[r2SCAN molecular dynamics] Si(111), with one Cl on each top Si atom, recoil ejection of Cl from the surface, kick 25° from the outward normal at a random open azimuth to the Cl atom, which has 1 Cl-Si bond to the surface and is outermost, 1.15 nm² cell at 0 K, one trajectory after a recoil of 5.496 eV: magnetization integrated over the atomic spheres of the Cl at 11.62 fs = 0.00 μB, magnetization integrated over the atomic spheres of the Cl at 23.69 fs = 0.00 μB, magnetization integrated over the atomic spheres of the Cl at 41.23 fs = 0.00 μB, magnetization integrated over the atomic spheres of the Cl at 63.87 fs = 0.41 μB, magnetization integrated over the atomic spheres of the Cl at 89.97 fs = 0.47 μB, magnetization integrated over the atomic spheres of the Cl at 117.18 fs = 0.52 μB
[r2SCAN molecular dynamics] α-quartz SiO2(0001) with 9.7 geminal silanols per nm², then modified (OH replaced by Cl: 0.7 per nm²), recoil ejection of Cl from the surface, kick along the outward normal to the Cl atom, which has 1 Cl-Si bond to the surface and is outermost, 1.44 nm² cell at 0 K, one trajectory after a recoil of 6.31 eV: magnetization integrated over the atomic spheres of the Cl at 8.8 fs = 0.00 μB, magnetization integrated over the atomic spheres of the Cl at 19.3 fs = 0.00 μB, magnetization integrated over the atomic spheres of the Cl at 31.3 fs = 0.00 μB, magnetization integrated over the atomic spheres of the Cl at 46.3 fs = 0.31 μB, magnetization integrated over the atomic spheres of the Cl at 64.3 fs = 0.35 μB, magnetization integrated over the atomic spheres of the Cl at 85.3 fs = 0.40 μB
[r2SCAN molecular dynamics] initially bare TiN(100), then modified (N replaced by 3 Cl: 2.8 per nm²), recoil ejection of Cl from the surface, kick along the outward normal to the Cl atom, which has 2 Cl-Ti bonds to the surface and is outermost, 0.71 nm² cell at 0 K, one trajectory after a recoil of 6.832 eV (remark: the fragment may still share charge with the slab where its flight was stopped): magnetization integrated over the atomic spheres of the Cl at 75.65 fs = 0.19 μB, magnetization integrated over the atomic spheres of the Cl at 93.2 fs = 0.25 μB, magnetization integrated over the atomic spheres of the Cl at 109.17 fs = 0.29 μB
[r2SCAN molecular dynamics] Si0.5Ge0.5(100)-(2×1), with one Cl on each dimer atom, recoil ejection of Cl from the surface, kick along the outward normal to the Cl atom, which has 1 Cl-Ge bond to the surface and is outermost, 1.22 nm² cell at 0 K, one trajectory after a recoil of 4.012 eV: magnetization integrated over the atomic spheres of the Cl at 13.2 fs = 0.00 μB, magnetization integrated over the atomic spheres of the Cl at 25.19 fs = 0.00 μB, magnetization integrated over the atomic spheres of the Cl at 43.29 fs = 0.00 μB, magnetization integrated over the atomic spheres of the Cl at 66.33 fs = 0.45 μB, magnetization integrated over the atomic spheres of the Cl at 94.15 fs = 0.52 μB